DFT results

Nb3Se2Te4 (space group P-6m2) by rSCAN (remark: doubtful: it includes the strain energy of another functional's geometry) -> enthalpy of formation -0.7 eV atom⁻¹
Fe5Pt3 (space group P4/mmm) by DFT (PBEsol) -> enthalpy of formation -0.1 eV atom⁻¹
InAl2NAsP (space group Pm) by MS0 (remark: doubtful: it includes the strain energy of another functional's geometry) -> enthalpy of formation -0.5 eV atom⁻¹
Ta5Mn4Co (space group P4/mmm) by DFT (PBEsol) -> enthalpy of formation -0.2 eV atom⁻¹
chalcopyrite cadmium germanium arsenide (space group I-42d) by r2SCAN meta-GGA -> enthalpy of formation -0.2 eV atom⁻¹; vs observed: formation enthalpy -64.8 kJ/mol
NbSn2PtSe8 (space group P2/m) by r²SCAN+D3(BJ) -> enthalpy of formation -0.5 eV atom⁻¹
TlPtF3 (space group Pm-3m) by BLYP -> enthalpy of formation -1.3 eV atom⁻¹
chalcopyrite magnesium germanium phosphide by SevenNet-l3i5 (machine-learned potential) -> enthalpy of formation -0.3 eV atom⁻¹
TlVF6 (space group R-3) by r2SCAN meta-GGA -> enthalpy of formation -2.8 eV atom⁻¹
CdMgS2 (space group I-42d) by PET-MAD-S 1.6 (machine-learned potential) -> enthalpy of formation -1.3 eV atom⁻¹
Ti2Cu3Ru (space group Cmmm) by r2SCAN meta-GGA -> enthalpy of formation -0.2 eV atom⁻¹
PdSnF6 (space group R-3m) by r2SCAN meta-GGA -> enthalpy of formation -1.8 eV atom⁻¹
Pb4SnS3Te2 (space group R3m) by mBEEF (remark: doubtful: it includes the strain energy of another functional's geometry) -> enthalpy of formation -0.4 eV atom⁻¹
RbAlSe2O8 (space group P-3m1) by DFT (PBEsol) -> enthalpy of formation -1.4 eV atom⁻¹
In2TeSe (space group P3m1) by PBEsol+D3 -> enthalpy of formation -0.4 eV atom⁻¹
Ti2Nb2CN (space group P3m1) by RPA@r²SCAN -> enthalpy of formation -0.9 eV atom⁻¹
Lu4CuIn3 (space group P4/mmm) by optPBE-vdW (remark: doubtful: it includes the strain energy of another functional's geometry) -> enthalpy of formation -0.4 eV atom⁻¹
TaW3Pt2 (space group Cmmm) by HSE06 hybrid DFT -> enthalpy of formation -0.2 eV atom⁻¹
TiCo5 (space group F-43m) by vdW-DF-cx (remark: doubtful: it includes the strain energy of another functional's geometry) -> enthalpy of formation -0.1 eV atom⁻¹
As2O2Se (space group I4/mmm) by vdW-DF-cx -> enthalpy of formation -0.6 eV atom⁻¹
WMo2 (space group P-1) by PET-MAD-S 1.6 (machine-learned potential) -> enthalpy of formation 0.0 eV atom⁻¹
HgGaTe2 (space group I4/mcm) by PET-MAD-S 1.6 (machine-learned potential) -> enthalpy of formation -0.2 eV atom⁻¹
In2Ga2AsSb3 (space group P4mm) by HSE06 hybrid DFT (remark: doubtful: it includes the strain energy of another functional's geometry) -> enthalpy of formation 0.1 eV atom⁻¹
CuBiSb (space group I4mm) by r²SCAN+SOC (remark: doubtful: it includes the strain energy of another functional's geometry) -> enthalpy of formation 0.3 eV atom⁻¹